Calculated properties

Formula	System	Functional	Remark	Result
interstitial hydrogen near the interface between Si4O5N2 and Si(001)	5.5 Å into Si from interface 1, 2 Si bonds at q = +1, 1 Si bonds at q = -1	HISS	one site in one model; a metastable level in HSE06; the same calculation in HSE06 missed its lab check	energy of the +1/0 charge transition level above the valence-band maximum of silicon 1.15 eV
a regular Si-Si bond with added 2 H near the interface of nitrided SiO2 on Si(001)	1.2 Å into the Si from interface 1	HSE06	one site in one model; a metastable level; this method missed its lab check	energy of the +2/+1 charge transition level above the valence-band maximum of silicon 0.59 eV
O vacancy near an interface of the HfO2/SiO2/Si(001) stack	2.6 Å into the amorphous SiO2 from interface 3, the second interface of SiO2 with HfO2, at a site bonded to 1 Hf + 1 Si	HSE06	one site in one model; this method missed its lab check	energy of the +2/0 charge transition level above the valence-band maximum of silicon 0.34 eV; trap level depth E_c − E_t for the +2/0 transition, relative to E_c of silicon 0.79 eV; +2/0 CTL referenced to the VBM of amorphous HfO2 3.56 eV; trap depth below the conduction band of amorphous HfO2, +2/0 transition 2.00 eV; +2/0 CTL referenced to the VBM of amorphous SiO2 4.16 eV; trap depth below the conduction band of amorphous SiO2, +2/0 transition 3.31 eV